## rutile ZnF2 in P42/mnm, (001) surface, 4.7 Å film
r²SCAN results
mean distance to the nearest neighbour: 1.882 Å
distance between the film's outermost nuclei: 3.161 Å
shortest distance between two atoms: 1.859 Å

## B2 IrAl in Pm-3m, neutral iridium vacancy defect (VIr), 32-atom simulation cell
PBEsol results
mean outward shift of the defect site's first shell of neighbours: -0.122 Å
largest shift of a host atom: 0.122 Å

## NiH in Fm-3m, (001) surface, 9.2 Å film
PBEsol results
surface energy: 1.57 J/m²

## ordered In0.5Ga0.5Te (11-20) in R-3m, thickness t = 4.3 Å
r²SCAN results
electron affinity: 4.69 eV

## InAlPAs in P3m1, Si substituting for As, 1 in 9
PBE+D3(BJ) results
calculated widest gap near the Fermi level: 0.555 eV
calculated gap between filled and empty levels: 0.000 eV

## marcasite-type NiSb2
SCAN results
density of states within about 0.4 eV of the Fermi level: 0.418 states/eV per atom

## K3NaTeSeO8 in P3m1
r²SCAN+rVV10 results
remark: doubtful: the cell and its end members may not have kept one structure
energy of mixing from K3NaSe2O8 and K3NaTe2O8 in the P-3m1 structure: 6.130 meV/atom

## AuLi3 in Fm-3m, substitutional platinum on the gold site (PtAu), 1 in every 8 substituted
r²SCAN results
density of states within about 0.4 eV of the Fermi level: 0.295 states/eV per atom

## Li7Sn2 (100) in Cmmm, thickness t = 9.7 Å
PBE results
density of states within about 0.2 eV of the Fermi level: 0.235 states/eV per atom

## ordered Hf0.5Ti0.5N in P4/mmm
PBE results
remark: doubtful: it includes the strain energy of another functional's geometry
formation energy: -1.81 eV per atom

## KSbS2 (001) in C2/c, thickness t = 14.6 Å
PBEsol results
ionization energy: 4.71 eV

## TiMoSi2 in Imm2, (100) surface, 6.2 Å film
LDA results
remark: doubtful: it includes the strain energy of another functional's geometry
surface energy: 2.34 J/m²

## TiVTe4 in P2/m
r²SCAN+D3(BJ) results
density of states within about 0.2 eV of the Fermi level: 0.409 states/eV per atom
spin polarisation near the Fermi level: 46.13 %
largest spin moment on one atom: 1.693 μB

## pyrite-type SiP2 in Pa-3, neutral Si vacancy, 24-atom cell
PBEsol results
density of states within about 0.4 eV of the Fermi level: 0.306 states/eV per atom

## CrAu4 in I4/m, (110) surface, 13.8 Å film
PBE results
surface energy: 0.99 J/m²

## Fe, (001) film, approximately 10 Å thick, with Ru on the outermost Fe sites
PBE results
mean distance to the nearest neighbour: 2.475 Å
height between the outermost atoms: 8.749 Å
distance from a replaced site to the nearest atom of the rest of the film: 2.480 Å